Computed values

Ba2CaWO6 (001)/hexagonal CuAlO2 (10-10) interface by r²SCAN+rVV10 => work of separation 1.03 J/m², shortest distance across 1.89 Å, interface dipole -1.20 eV
Cmme Pb2OClF(010) on P-4m2 AlInP2(112) [zincblende (110)], fit 4 by r²SCAN+rVV10 => work of separation 0.604 J/m², shortest distance across 2.27 Å, interface dipole -0.466 eV
NaErS2 (0001)/SrZnO2 (001) interface by r²SCAN+rVV10 => work of separation 0.599 J/m², shortest distance across 2.15 Å, interface dipole -0.807 eV
MgGeN2 (120)/KCuO2 (110) interface by r²SCAN+rVV10 => work of separation 1.11 J/m², shortest distance across 1.93 Å, interface dipole 2.73 eV
TbZn (110)/Bi2S3 (100) interface by r²SCAN+rVV10 (remark: this method failed a lab check: work of separation) => work of separation 2.16 J/m²
double-layer SiAs2 by r²SCAN+rVV10 => work of separation 0.295 J/m², shear stiffness 14.1 GPa/nm, gap between the layers' outermost nuclei 1.44 Å
Pnma CaSnO3(010) on F-43m GaAs(100), fit 2 by r²SCAN+rVV10 => work of separation 1.67 J/m², shortest distance across 1.94 Å, interface dipole -0.0111 eV
P42/mnm CoF2(110) on 4H SiC(10-10) by r²SCAN+rVV10 => work of separation 2.16 J/m², shortest distance across 1.62 Å, interface dipole 0.376 eV
P63/mmc Ti(10-10) on Fm-3m SrS(100) by r²SCAN+rVV10 (remark: this method failed a lab check: work of separation) => work of separation 1.22 J/m²
RuAl (110)/FeNi3 (110) interface by r²SCAN+rVV10 => work of separation 4.23 J/m², shortest distance across 2.34 Å, contact potential 0.456 eV
Fm-3m CdF2(111) on Fm-3m Ar(111), fit 4 by r²SCAN+rVV10 => work of separation 0.156 J/m², shortest distance across 3.33 Å, interface dipole 0.298 eV
TiO (20-1)/Sb2Te (0001) interface by r²SCAN+rVV10 => work of separation 1.47 J/m², shortest distance across 2.69 Å, contact potential -1.58 eV